Calculated properties

rosiaite-type PbSb2O6 was studied in HSE06, where its enthalpy of formation equals -1.40 eV per atom.
Within r²SCAN, OsV3Ta2 (R-3m) is found to have an enthalpy of formation of -0.37 eV per atom.
Nb31SrN32 (Pm-3m) was studied in r²SCAN, where its enthalpy of formation equals -1.09 eV per atom.
Li2B (P-3m1) was studied in r²SCAN, where its enthalpy of formation equals -0.12 eV per atom.